{"formula": "Sc-O bond scission by aqueous HF₂⁻ in Sc(OH)₂(H₂O)-OSi(OH)₃ (a model cluster for Sc silicate)", "case": "3 additional explicit water molecules, 1 M etchant, pathway in which the metal first binds the incoming group", "xc": "ωB97M-V/C-PCM//B3LYP-D4", "remark": "this method missed its lab check; the metal has fewer neighbors than in many solids, so may react far more easily than its film; the metal may hold too few waters; ωB97M-V's barriers on metals are below measured ones; forms with a further bridge, which can be much lower, were left out", "Gibbs energy barrier at 25 °C (largest rise from the reactants or any minimum reached first) [kJ/mol]": 41.6, "log10 of the Eyring rate per bond in s⁻¹ (25 °C, 1 mol/L of etchant)": 5.5}
{"formula": "the aqueous cleavage of the Ge-H bond of GeH2(GeH3)-H (a cluster model of germanium) by HF2⁻ with NH4⁺", "case": "3 further explicit waters, etchant at 1 mol/L, its parts already together, direct path with no adduct", "xc": "r²SCAN-D4/SMD//B3LYP-D4", "remark": "this method missed its lab check; ωB97M-V's barriers for Ge and SiGe are far above those from measured etch rates", "Gibbs energy barrier at 25 °C (largest rise from the reactants or any minimum reached first) [kJ/mol]": 114.5, "log10 of the Eyring rate per bond in s⁻¹ (25 °C, 1 mol/L of preassociated etchant)": -7.3}